Computed values

GaV2B [P63/mmc, hexagonal], on the lattice of V2GaC by HSE06 -> density of states N(E) averaged over approximately E_F ± 0.2 eV 0.233 states/eV per atom, Voigt–Reuss–Hill shear modulus 132.6 GPa, Hill-averaged Young's modulus 331.2 GPa, elastic stiffness coefficient c11 370.7 GPa, elastic stiffness coefficient c12 143.5 GPa, elastic stiffness coefficient c13 147.0 GPa